{"compound": "Si₃Ge₃N₈", "space_group": "No. 6", "system": "point defect Sb(Ge) (site 1 of 3), 1-in-6 replacement", "method": "DFT (PBEsol)", "remark": "doubtful", "net spin magnetization integrated over the cell [μB]": 0.499, "highest spin magnetic moment among all atomic sites [μB]": 0.101}
{"compound": "alpha-cesium bifluoride", "system": "point defect S(F), 1-in-16 replacement", "method": "DFT (PBEsol)", "net spin magnetization integrated over the cell [μB]": 1}
{"compound": "Al2SiO5", "space_group": "Pnnm", "system": "Zn substituting for Al (5-fold site), 1 in 8", "method": "DFT (PBE)", "net spin magnetization integrated over the cell [μB]": 0.999, "highest spin magnetic moment among all atomic sites [μB]": 0.152}
{"compound": "GeSi₁₁", "space_group": "No. 156", "system": "point defect P(Si) (site 3 of 11), 1-in-44 replacement", "method": "DFT-LDA", "remark": "doubtful", "net spin magnetization integrated over the cell [μB]": 0.239, "highest spin magnetic moment among all atomic sites [μB]": 0.029}
{"compound": "TaNbO₅", "space_group": "No. 11", "system": "neutral point defect V(Ta), 28-atom supercell", "method": "DFT (PBEsol)", "net spin magnetization integrated over the cell [μB]": 5, "highest spin magnetic moment among all atomic sites [μB]": 0.610}
{"compound": "ZrSnS₃Se", "space_group": "No. 156", "system": "neutral point defect V(Se), 24-atom supercell", "method": "rev-vdW-DF2", "remark": "doubtful: the moment doesn't fit the electron count, so bands are partly filled on this k-mesh", "net spin magnetization integrated over the cell [μB]": 1.335, "highest spin magnetic moment among all atomic sites [μB]": 0.199}
{"compound": "WMoS4", "space_group": "P-6m2", "system": "neutral Mo vacancy, 24-atom cell", "method": "rev-vdW-DF2", "remark": "doubtful: the moment doesn't fit the electron count, so bands are partly filled on this k-mesh", "net spin magnetization integrated over the cell [μB]": 1.819, "highest spin magnetic moment among all atomic sites [μB]": 0.240}
{"compound": "Mg₃H₄O₅", "space_group": "No. 164", "system": "point defect Sb(Mg) (site 1 of 2), 1-in-12 replacement", "method": "DFT (PBEsol)", "net spin magnetization integrated over the cell [μB]": 1, "highest spin magnetic moment among all atomic sites [μB]": 0.734}
{"compound": "Pb₃ZrTi₂O₉", "space_group": "No. 99", "system": "point defect Au(Pb) (site 3 of 3), 1-in-6 replacement", "method": "DFT (PBE)", "net spin magnetization integrated over the cell [μB]": 1, "highest spin magnetic moment among all atomic sites [μB]": 0.433}
{"compound": "gallium selenide", "system": "neutral point defect V(Ga) in a sheet, 36-atom supercell", "method": "DFT (PBE)", "remark": "doubtful", "net spin magnetization integrated over the cell [μB]": 0.459, "highest spin magnetic moment among all atomic sites [μB]": 0.009}
{"compound": "Li₁₂WMoN₈", "space_group": "No. 115", "system": "neutral point defect V(Li) (site 1 of 4), 44-atom supercell", "method": "DFT (PBEsol)", "net spin magnetization integrated over the cell [μB]": 0.924, "highest spin magnetic moment among all atomic sites [μB]": 0.100}
{"compound": "rutile titanium dioxide", "space_group": "No. 136", "system": "neutral point defect V(O), 24-atom supercell", "method": "DFT-LDA", "remark": "doubtful", "net spin magnetization integrated over the cell [μB]": 0.278, "highest spin magnetic moment among all atomic sites [μB]": 0.041}